Computed values

Ba2SrSn3O9 (Cmmm) by DFT-PBEsol -> density 6.905 g/cm³, mean distance to the nearest neighbour 2.215 Å, lattice constant a 5.807 Å, lattice constant b 17.41 Å, lattice constant c 4.104 Å, mean distance from the Sn site to its 6 nearest neighbours 2.052 Å
TiCo intermetallic (No. 221), under biaxial strain of -2% in the (110) plane by DFT-PBEsol -> density 7.107 g/cm³, mean distance to the nearest neighbour 2.495 Å, shortest distance from Co to its first shell of neighbours 2.495 Å, longest distance from Co to its first shell of neighbours 2.568 Å, strain normal to the (110) plane 2.239 %
Re5S2Se4Te4 (No. 156) by rev-vdW-DF2 -> density 9.520 g/cm³, mean distance to the nearest neighbour 2.574 Å, lattice constant a 3.259 Å, lattice constant c 34.54 Å, mean distance from the Re site to its 6 nearest neighbours 2.607 Å
XeCl2 (No. 139) by HSE06+D3 -> density 2.195 g/cm³, mean distance to the nearest neighbour 2.525 Å, lattice constant a 5.755 Å, lattice constant c 9.236 Å
hexagonal ZnS by hybrid DFT (HSE06) -> density 4.049 g/cm³, mean distance to the nearest neighbour 2.349 Å, lattice constant a 3.834 Å, lattice constant c 6.279 Å, shortest distance from Zn to another atom 2.349 Å; vs lab value: density = 4.084 g/cm³ (wurtzite 2H, X-ray density), a = 3.82, c = 6.26 Å (wurtzite 2H, synthetic)
Ga2B2N3As (No. 160) by DFT (r2SCAN) -> density 5.383 g/cm³, mean distance to the nearest neighbour 1.731 Å, lattice constant a 3.120 Å, lattice constant c 30.51 Å, mean distance from the As site to its 3 nearest neighbours 1.979 Å
LuCoGe3 (I4mm) by DFT-PBEsol -> density 8.916 g/cm³, mean distance to the nearest neighbour 2.398 Å, lattice constant a 4.176 Å, lattice constant c 9.651 Å, mean distance from the Lu site to its 17 nearest neighbours 3.191 Å
sodium yttrium indium iodide NaYIn2I6 (No. 146) by hybrid DFT (HSE06) -> density 4.158 g/cm³, mean distance to the nearest neighbour 3.134 Å, lattice constant a 8.440 Å, lattice constant c 21.42 Å, mean distance from the Na site to its 6 nearest neighbours 3.256 Å
Hf3ScGe4Sb4 (Pmm2) by DFT (r2SCAN) -> density 9.018 g/cm³, mean distance to the nearest neighbour 2.830 Å
cesium nickel fluoride CsNiF3 (No. 221) by hybrid DFT (HSE06) (remark: not the ground state) -> density 5.533 g/cm³, mean distance to the nearest neighbour 2.279 Å, lattice constant a 4.210 Å, mean distance from the Ni site to its 4 nearest neighbours 2.105 Å
As2Sb2S3Te3 (No. 10) by r2SCAN+D3(BJ) -> density 5.581 g/cm³, mean distance to the nearest neighbour 2.697 Å, lattice constant a 6.728 Å, lattice constant b 3.953 Å, lattice constant c 9.936 Å, β of the conventional cell 100.8 °
PtPd2Y3Li3Si3 (No. 9) by DFT-PBEsol -> density 6.651 g/cm³, mean distance to the nearest neighbour 2.741 Å, lattice constant a 7.814 Å, lattice constant b 13.53 Å, lattice constant c 7.812 Å, β of the conventional cell 109.4 °